## grain boundary diffusion of Co along the Σ5 (310)[001] symmetric tilt grain boundary in fcc Rh
r2SCAN meta-GGA results
remark: this method missed its lab check
segregation energy from its most stable site in bulk Rh (negative if bound): -0.12 eV

## Al hopping along the Rh/TiN coincidence interface (Rh(111) ∥ TiN(111), N-terminated), 16:13 coincidence cell, rotation angle 13.9°, TiN strained by -0.4% and -0.4%
r2SCAN meta-GGA results
remark: this method missed its lab check; an idealized interface
segregation energy from its most stable site in bulk Rh (negative if bound): -0.26 eV

## O diffusion along the coincidence interface of Rh(111) with N-terminated WC-type TaN(0001), matched at 16:13 surface cells, rotated by 13.9°, TaN strained by 1.5% and 1.5%
GGA-PBEsol results
remark: the same calculation in r2SCAN missed its lab check; an idealized interface
segregation energy from its most stable site in bulk Rh (negative if bound): -1.46 eV

## Ti interfacial diffusion along the coincidence boundary between Rh(111) and 3C-SiC(111) terminated by Si, 4:3 coincidence cell, rotation angle 30°, SiC strained by 0.7% and 0.7%
GGA-PBEsol results
remark: the same calculation in r2SCAN missed its lab check; an idealized interface
segregation energy from its most stable site in bulk Rh (negative if bound): -0.12 eV